Computed values

Crystal  Theory  Remark  k_hop,down per path (T = 25 °C) [s⁻¹]  k_hop,down per path (T = 100 °C) [s⁻¹]  k_hop,down per path (T = 250 °C) [s⁻¹]  k_hop,down per path (T = 400 °C) [s⁻¹]
single Bi adatom at a type-A step edge (square microfacet) of Zn(0001)  transition-state theory on r²SCAN+rVV10  this method missed its lab check on barriers; only a scale, as the barrier is under 3 kT  1.7e+11  2.6e+11  4.2e+11  5.5e+11